Calculated properties

| Formula | Space group | Case | Functional | Remark | Result |
|---|---|---|---|---|---|
| CClN | I4mm | - | SevenNet-0+D3(BJ) (machine-learned potential) | - | E_f 0.26 eV/atom |
| RuPdNi2B2 | Fmm2 | -2.4% biaxial strain in the (010) plane, other dimensions held | r2SCAN meta-GGA | doubtful: the average over energy may be far from the value at the Fermi level itself, and can even change the other way | electronic DOS in a window of about ±0.2 eV centered on the Fermi energy 0.417 states/eV per atom |
| Pb2TiSiO6 | P4/mmm | - | TASK | doubtful | conduction-band effective mass 0.69 m₀ |
| Y3RuSn3Ge2 | P-62m | - | r2SCAN meta-GGA | - | E_f -0.68 eV/atom |
| SrCdF4 | Cmcm | fixed SrCaF4 cell | r2SCAN meta-GGA | - | avg. NN distance rNN 2.282 Å; average of the 6 shortest interatomic distances from the Cd site 2.239 Å |
| Ba3SiS | Imma | - | HSE06 hybrid DFT | - | conduction-band effective mass 0.39 m₀ |
| GdCuF6 | R-3m | - | PBEsol+SOC | - | maximum site-projected spin moment 6.770 μ_B; largest orbital moment magnitude on any atom 0.086 μ_B |
| SO2 | Fm-3m | - | r2SCANh | - | calculated energy band gap 0.56 eV |